When Cs3Ag2I (space group P4/mmm) (+1.5% uniaxial strain along [100]) is calculated with hybrid DFT (HSE06), the calculated smallest direct gap is 1.292 eV, the energy relative to the unstrained cell is 0.496 meV/atom and the uniaxial stress, positive in tension is 0.213 GPa.
When Pb3 S2 Se4 Zn3 (space group P3̄m1, trigonal) is calculated with hybrid DFT (HSE06) (remark: doubtful: the gap is so narrow that the bands may be crossed or inverted), the calculated smallest direct gap is 0.978 eV.
We ran DSH on BiN9 (space group R-3) and found that its calculated smallest direct gap is 4.734 eV.
When Ag1 F1 La1 Sb1 (space group P4/nmm, tetragonal) is calculated with hybrid DFT (HSE06), the calculated smallest direct gap is 0.268 eV.
We ran B3PW91 on Hf3 S7 Se1 Zr1 (space group P3m1, trigonal) and found that its calculated smallest direct gap is 2.284 eV and its median energy of the optical transitions is 6.111 eV.
We ran hybrid DFT (HSE06) on ordered Ba₀.₅Ca₀.₅Te (space group P4/mmm, tetragonal) (in the BaSrTe₂ lattice) and found that its calculated smallest direct gap is 2.452 eV.
We ran GW (G₀W₀@PBEsol) on antifluorite dimagnesium silicide and found that its calculated smallest direct gap is 2.402 eV. When it is measured, the smallest direct gap is 2.17 eV.
When KSrSb (space group P4/nmm) is calculated with LAK, the calculated smallest direct gap is 1.784 eV.
When cubic monocalcium silicate perovskite is calculated with rMGGAC, the calculated smallest direct gap is 6.459 eV.
When Br2 Nb1 S1 (space group C2, monoclinic) is calculated with PBE0, the calculated smallest direct gap is 2.507 eV.
We ran hybrid DFT (HSE06) on Hg2 S5 Se2 Zn5 (space group R3m, rhombohedral) ((0001) in-plane biaxial strain of +1.6%, no out-of-plane cell relaxation) and found that its calculated smallest direct gap is 1.665 eV, its energy relative to the unstrained cell is 4.848 meV/atom and its mean in-plane stress, positive in tension is 2.245 GPa.
When Au1 Br2 I3 K2 (space group P1̄, triclinic) is calculated with LC-ωPBE, the calculated smallest direct gap is 4.579 eV.
When Ag2 O4 Si1 Zn1 (space group C2/m, monoclinic) is calculated with GAM, the calculated smallest direct gap is 0.988 eV.
When MgPbHg2Te4 (space group I-42m) (on the lattice of MgCdHg2Te4) is calculated with B3LYP, the calculated smallest direct gap is 1.968 eV.
When magnesium indium selenide (space group I422, tetragonal) (external pressure of 4 GPa) is calculated with M11, the calculated smallest direct gap is 5.464 eV and the median energy of the optical transitions is 10.01 eV.
When Ag1 Cs1 O2 (space group Cmcm, orthorhombic) is calculated with evGW0@r²SCAN, the calculated smallest direct gap is 3.939 eV.